Formula & Case & Method & Remark & min. Si-Si bond distance [angstrom] & Upper end of the Si–Si bond-length range [angstrom] & Interatomic distance of the Si-Co bond (substrate to adsorbate) [angstrom] \\
\hline
H/Si(100)-(2×1) (1 ML, one H per dimer atom) & surface Si atom (bonded to 3 Si, and to Co of the adsorbate; level with the adsorbate-free surface's top heavy atom) beside the adsorbed product of the step Si-H* + CoCp(CO)2 → Si-Co(CO)2* + CpH, coverage 0.85 × 10¹⁴ cm⁻² & r²SCAN+rVV10 & the product may have lower forms & 2.36 & 2.40 & 2.25 \\